Computed values

Ni (space group No. 225), substitutional Zn on the Ni site at the 1/2⟨110⟩ edge dislocation, slip vector 1/2⟨110⟩ on (111), line sense along ⟨112⟩, one defect per 8.7 Å of dislocation length by RPBE => dNN(Zn) at the dislocation core 2.46 Å, Löwdin charge on Zn at the dislocation core 0.88 e, Hirshfeld μ(Zn), core site 0.05 Bohr magnetons, separation between the most favourable binding site and the centre of the dislocation core 3.0 Å, excess Voronoi volume of the lowest-energy site, evaluated in the undecorated dislocation core 6.4 %
single Zn impurity atom in a bond-switched amorphous SiO₂ network at ordinary density, for q = +2, averaged over cells with only the lowest-energy site of each counted by r²SCAN (remark: this method missed its lab check; the glass is a bond-switching model) => shortest Zn–X distance (X = any atom) 1.98 Å
Rh (space group Fm-3m), Zn on Rh's site at the 1/2⟨110⟩ 60° dislocation, Burgers vector 1/2⟨110⟩, line along ⟨110⟩, glide plane (111), one defect per 8.0 Å of line by PBEsol => distance between Zn and its closest neighboring atom in the bulk 2.67 Å, Löwdin charge of Zn in the bulk 1.01 e